Task: estimate the HSE result for a (110)-oriented GeSi$_{3}$ surface (I$\bar{4}$2d, tetragonal) (3.9 Å film, hydrogen-capped).
Answer: ionization potential 5.5 eV

Task: estimate the HSE result for a (11-20) film of CdInPSe (about 8 Å thick (on the ordered crystal's own axes), with As for the outermost P).
Answer: ionization potential 5.8 eV